First-principles data

crystal, space group, case, method, average isomer shift relative to InSb [mm/s]
Sb2(PO4)3, No. 148, Sb-121 Moessbauer spectrometry, r²SCAN, 3.41